Simulation summary

1. tetragonal CsTlClI [#99], point defect Se_Cl, 25% Se-doped: PBE a 4.964 Å, cell parameter along the c axis 7.816 Å, change in cell volume per atom -0.127 %
2. trigonal In2GaSb3 [#156], point defect Sn_In (site 2 of 2), 1 out of 8: AM05 (remark: doubtful) electronic density of states near the Fermi level (within about 0.4 eV) 0.127 states/eV per atom
3. Au3Ag3Sn2 [Amm2], In substituting for Au (site 2 of 2), 1 in 12: PBE (remark: doubtful) electronic density of states near the Fermi level (within about 0.4 eV) 0.327 states/eV per atom
4. triclinic Co3Ni2Si10 [#2], point defect Fe_Ni, 1 out of 4: PBE (remark: doubtful: it includes the strain energy of another functional's geometry) substitutional energy 0.50 eV